Calculated properties

Calculations on BaSrI2Cl2 (R3m) with AFQMC yield an E_coh of 3.884 eV per atom.

With AFQMC, we obtain for B3Sb2P (Cmc2_1) an E_coh of 4.468 eV per atom.

With AFQMC, we obtain for KNaZn2P2 (P4mm) an E_coh of 2.445 eV per atom.

With AFQMC, we obtain for Al3BP4 (Pmm2) an E_coh of 4.398 eV per atom.

With AFQMC, we obtain for ordered Ge0.5Si0.5S2 (I-4) an E_coh of 4.065 eV per atom.

With AFQMC, we obtain for ordered Ba0.5Ca0.5Te (R3m) an E_coh of 4.037 eV per atom.

Calculations on CsIO3 (R3m) with AFQMC yield an E_coh of 3.115 eV per atom.

With AFQMC, we obtain for Sr3As2 (strontium arsenide) (P-3m1) an E_coh of 3.403 eV per atom.

With AFQMC, we obtain for POF (P1) an E_coh of 4.369 eV per atom.

Calculations on BeAl2SiAs4 (I-42m) with AFQMC yield an E_coh of 3.838 eV per atom.

Calculations on NaAg2AlF6 (R-3) with AFQMC yield an E_coh of 4.212 eV per atom.

Calculations on Mg3BeC8 (Immm) with AFQMC yield an E_coh of 5.294 eV per atom.

With AFQMC, we obtain for CsBr2 (C2/m) an E_coh of 2.548 eV per atom.

Calculations on AgAlSe2 (silver aluminum selenide) (P3m1) with AFQMC yield an E_coh of 3.610 eV per atom.

With AFQMC, we obtain for CaCdO2 (R-3m) an E_coh of 4.375 eV per atom.

With AFQMC, we obtain for Al2SiTe (I-42d) an E_coh of 3.782 eV per atom.